Computed values

Q: What does PBEsol on r2SCAN geometries give for V impurity in hexagonal Ti5Si3 (pentatitanium trisilicide) in P63/mcm, No. 193 (chemical potentials bounded by the elemental phases or spontaneous vacancy formation, competing compounds not considered) (remark: not checked against measurements)?
A: The activation energy for interstitial diffusion at equilibrium under Ti-rich conditions, referenced to the most stable site is 2.69 eV and the activation energy for interstitial diffusion at equilibrium under Si-rich conditions, referenced to the most stable site is 4.03 eV.